Calculated properties

pristine (-111) facet of m-HfO2, one impact of a neutral 25 eV C atom, normal incidence, impact line 0.80 Å from an O atom 1.2 Å below the top and 1.59 Å from a Hf atom 1.2 Å below the top, slab at 0 K, at peak force on the projectile
functional: PBEsol on r²SCAN geometries
remark: not checked against measurements; one trajectory, not a mean
P.E. w.r.t. the resting slab and a non-interacting projectile: 8.12 eV

a-SiO2 (free OH areal density 1.4 nm⁻²), one impact of a neutral 5 eV F atom, normal incidence, impact line 0.34 Å from an O atom 0.6 Å below the top and 1.46 Å from a Si atom 1.2 Å below the top, slab at 0 K, at peak force on the projectile
functional: RPBE on r²SCAN geometries
remark: not checked against measurements; one trajectory, not a mean; a learned potential made the glass
P.E. w.r.t. the resting slab and a non-interacting projectile: 2.33 eV

free sheet of graphene, one impact of a neutral 25 eV Cl atom, incident along the normal, on a line that passes 1.10 Å from C at the top and 1.11 Å from C at the top, slab at 0 K, at the moment of the greatest force on the projectile
functional: PBEsol on r²SCAN geometries
remark: not checked against measurements; one trajectory, not a mean
P.E. w.r.t. the resting slab and a non-interacting projectile: 12.44 eV

Si(100)-(2×1):Br with one Br per dimer Si atom, one impact of a neutral 25 eV Ar atom, incidence angle 0° from the normal, aiming point displaced 0.1 Å from the centre of the widest gap between the outermost atoms, closest approach of the incident line 1.90 Å to Si 1.2 Å down and 0.15 Å to Si 2.5 Å down from the top, substrate temperature 0 K, at the moment of largest force on the projectile
functional: RPBE on r²SCAN geometries
remark: not checked against measurements; one trajectory, not a mean
P.E. w.r.t. the resting slab and a non-interacting projectile: 14.31 eV

rearranged form of amorphous Al2O3 with F, one impact of a neutral 50 eV Ar atom, incident along the normal, aimed at a point 0.1 Å from the highest atom, which is F, on a line that passes 0.07 Å from F 1.3 Å above the top and 0.98 Å from Al at the top, slab at 0 K, at the moment of the greatest force on the projectile
functional: DFT-r2SCAN
remark: not checked against measurements; one trajectory, not a mean; a learned potential made the glass
P.E. w.r.t. the resting slab and a non-interacting projectile: 19.44 eV

pristine Cu(111), one impact of a neutral 50 eV Ar atom, configuration of maximum force on the projectile, approach at 75° from perpendicular, extrapolated incoming path passing two first-layer Cu atoms at 1.76 and 1.16 Å, target temperature 0 K
functional: r²SCAN+rVV10 on r²SCAN geometries
remark: not checked against measurements; one trajectory, not a mean
P.E. w.r.t. the resting slab and a non-interacting projectile: 3.71 eV

bare Si0.5Ge0.5(100), with buckled dimers (p(2×2)), one impact of a neutral 15 eV Ar atom, incident along the normal, aimed at a point 0.1 Å from the highest Si atom, on a line that passes 0.10 Å from Si 0.9 Å below the top and 1.97 Å from Ge 3.1 Å below the top, slab at 0 K, at the moment of the greatest force on the projectile
functional: PBEsol on r²SCAN geometries
remark: not checked against measurements; one trajectory, not a mean
P.E. w.r.t. the resting slab and a non-interacting projectile: 7.57 eV

clean TiN(100), one impact of a neutral 25 eV H atom, impacting along the normal, in-plane distances 1.08 Å from the uppermost N and 1.12 Å from Ti 0.2 Å below the top, at 0 K, when the force on the projectile peaks
functional: RPBE on r²SCAN geometries
remark: not checked against measurements; one trajectory, not a mean; leaves out the loss to the electrons, which may be larger
P.E. w.r.t. the resting slab and a non-interacting projectile: 19.74 eV